First-principles data

Task: estimate the DFT-PBEsol result for La2Al2Ge (Cmcm).
Answer: density of states within about 0.2 eV of the Fermi energy 0.750 states/eV per atom

Q: What does r2SCAN+SOC give for the (100) facet of CuAuSn (I4/mmm) (6.1 Å film) (remark: doubtful)?
A: The density of states within about 0.2 eV of the Fermi energy is 0.355 states/eV per atom.

Q: What does DFT-PBEsol give for the (101) facet of ordered Zr2Ge0.5Si0.5 (P4/mcc) (6.2 Å film)?
A: The density of states within about 0.2 eV of the Fermi energy is 1.037 states/eV per atom.

Task: estimate the r2SCAN+rVV10 result for the (100) surface of TiCoNiZn (I-4m2) (5.8 Å film).
Answer: density of states within about 0.2 eV of the Fermi energy 0.956 states/eV per atom

Q: What does DFT-HSE06 give for the (0001) facet of Mg3ZnAl3 (P6_3/m) (11.7 Å film)?
A: The density of states within about 0.2 eV of the Fermi energy is 0.293 states/eV per atom.

Task: estimate the HISS result for the (11-20) surface of PdNi5 (P-6m2) (3.8 Å film).
Answer: density of states within about 0.2 eV of the Fermi energy 0.247 states/eV per atom, spin polarization near EF 16.25 % and highest spin moment of any atom 1.010 μB

Task: estimate the DFT-r2SCAN result for the (001) facet of NaReF6 (Fm-3m) (12.6 Å film) (remark: doubtful: the run may have ended in a false, metastable or unconverged electronic or spin state).
Answer: density of states within about 0.2 eV of the Fermi energy 0.587 states/eV per atom

Q: What does DFT-PBEsol give for BaCu2Si (Pmmn)?
A: The density of states within about 0.2 eV of the Fermi energy is 0.407 states/eV per atom, the Hill-averaged shear modulus GH is 26.46 GPa, the Hill-averaged Young's modulus is 69.51 GPa, the Poisson's ratio (Hill) is 0.313, the polycrystalline longitudinal sound velocity is 4.048 km s⁻¹ and the shear sound speed (polycrystalline) is 2.110 km s⁻¹.

Q: What does TASK give for the (001) surface of InAl8 (I4/mmm) (4.0 Å film) (remark: doubtful)?
A: The density of states within about 0.2 eV of the Fermi energy is 0.387 states/eV per atom.

Task: estimate the r2SCAN+SOC result for the (010) surface of Ca2Pd2Bi (C2/c) (8.5 Å film).
Answer: density of states within about 0.2 eV of the Fermi energy 0.384 states/eV per atom

Q: What does vdW-DF-C09 give for Ir2CoPt (P4mm)?
A: The density of states within about 0.2 eV of the Fermi energy is 1.139 states/eV per atom, the ⟨vF⟩ is 3.801 10⁵ m/s, the spin polarization near EF is -15.77 % and the highest spin moment of any atom is 1.352 μB.

Task: estimate the DFT-PBEsol result for the (001) facet of VP4 (C2/m) (4.9 Å film).
Answer: density of states within about 0.2 eV of the Fermi energy 0.713 states/eV per atom

Task: estimate the DFT-r2SCAN result for Tb2BiO2 (I4/mmm).
Answer: density of states within about 0.2 eV of the Fermi energy 0.659 states/eV per atom, spin polarization near EF -81.86 % and highest spin moment of any atom 5.868 μB

Task: estimate the DFT-r2SCAN result for the (001) surface of TiTa2W8 (C2/m) (13.7 Å film).
Answer: density of states within about 0.2 eV of the Fermi energy 0.704 states/eV per atom

Q: What does DFT-r2SCAN give for the (101) facet of Ti5Ga3 (I4/mcm) (8.9 Å film)?
A: The density of states within about 0.2 eV of the Fermi energy is 0.654 states/eV per atom, the spin polarization near EF is 11.70 % and the highest spin moment of any atom is 1.227 μB.

Task: estimate the WC result for RhPt2Ge4 (C2/m).
Answer: density of states within about 0.2 eV of the Fermi energy 0.259 states/eV per atom

Q: What does DFT-PBEsol give for the (100) facet of Ag2Zn3Ga2 (C2/m) (13.0 Å film) (remark: doubtful)?
A: The density of states within about 0.2 eV of the Fermi energy is 0.327 states/eV per atom.

Task: estimate the DFT-HSE06 result for the (100) facet of Y3Sn7 (Cmmm) (8.7 Å film).
Answer: density of states within about 0.2 eV of the Fermi energy 0.265 states/eV per atom

Q: What does r2SCAN+SOC give for the (0001) facet of Pt2Ga2Al (P-3m1) (10.3 Å film)?
A: The density of states within about 0.2 eV of the Fermi energy is 0.186 states/eV per atom.

Task: estimate the r2SCAN+SOC result for the (110) facet of ZrAuZn2 (Fm-3m) (4.5 Å film) (remark: doubtful).
Answer: density of states within about 0.2 eV of the Fermi energy 0.748 states/eV per atom

Q: What does DFT-PBEsol give for a slab cut parallel to the (001) plane of Au2Ag3Zn6 (about 10 Å thick (on the ordered crystal's own axes), with Cu for the outermost Au) (remark: doubtful)?
A: The density of states within about 0.2 eV of the Fermi energy is 0.341 states/eV per atom.

Q: What does DFT-HSE06 give for the (110) facet of PtCu2Al (F-43m) (4.2 Å film) (remark: doubtful)?
A: The density of states within about 0.2 eV of the Fermi energy is 0.295 states/eV per atom.

Task: estimate the HISS result for the (110) facet of AuAg6Zn2 (C2/m) (11.4 Å film).
Answer: density of states within about 0.2 eV of the Fermi energy 0.191 states/eV per atom

Task: estimate the DFT-r2SCAN result for BaZn2Bi2 (I4/mmm).
Answer: density of states within about 0.2 eV of the Fermi energy 0.252 states/eV per atom